Computed values

Crystal, Method, Remark, Result
a-Ti19.8Ge7.1Nb5.5O67.6, r2SCAN+rVV10, a learned potential made the glass, average BEC of Ge 4.04 e; average BEC of Nb 6.12 e; average BEC of O -2.41 e; average BEC of Ti 5.10 e
a-In23.7Zn15.1Al4.3O57, r2SCAN+rVV10, a learned potential made the glass, average BEC of Al 2.73 e; average BEC of In 3.19 e; average BEC of O -2.09 e; average BEC of Zn 2.12 e
a-Si22B11.6Zn2.5O63.9, r2SCAN+rVV10, a learned potential made the glass, average BEC of B 2.22 e; average BEC of O -1.58 e; average BEC of Si 3.19 e; average BEC of Zn 1.88 e
a-Zr26.3Ti7O66.7, r2SCAN+rVV10, a learned potential made the glass, average BEC of O -2.59 e; average BEC of Ti 4.87 e; average BEC of Zr 5.29 e